Simulation summary

Formula	Symmetry	Case	Method	Remark	Result	experiment
NbCrN	P4/nmm	(100) surface, 6.0 Å film	vdW-DF-cx	-	surface formation energy 3.64 J m-2	-
MnZn	Pm-3m	(110)-oriented surface, d$_{slab}$ = 10.4 Å	PBE	-	net magnetic moment μ 1.55 μB per atom	-
LaCu$_{2}$Ge$_{2}$	I4/mmm	(100)-oriented surface, d$_{slab}$ = 6.4 Å	r2SCAN	-	work function 3.97 eV	-
tantalum(V) oxide	Cmmm	(010)-oriented surface, d$_{slab}$ = 19.7 Å	HSE06@PBE	-	conduction band minimum below the vacuum level 4.05 eV	Ta2O5 (phase not stated): electron affinity = 3.3 eV
AuCu3-type YSn3	Pm-3m	-	PBEsol	-	V/N 25.1 Å^3/atom	-
ordered In$_{0.25}$Ga$_{0.75}$Te	P3m1	neutral vacant Ga site (site 2 of 3), supercell of 32 atoms	PBE+D3(BJ)	-	mean outward displacement of first-shell atoms from the defect site -0.509 Å; maximum host-atom displacement 1.231 Å	-
Cu$_{3}$Sn	P6$_{3}$/mmc	Zn dopant on a Sn site, 1 in every 6 substituted	LDA	doubtful: it includes the strain energy of another functional's geometry	ΔE$_{sub}$ -0.04 eV	-
Pb$_{2}$SnSe$_{2}$Te	Imm2	-	PET-MAD-S 1.6 (machine-learned potential)	-	V/N 30.8 Å^3/atom	-